Computed values

When BiSr₂(103) in I4/mmm (outermost layer half a layer of Sr, subsurface Sr and Bi) is calculated with r2SCAN+rVV10, the directionally averaged tensile surface stress is 0.5 N/m.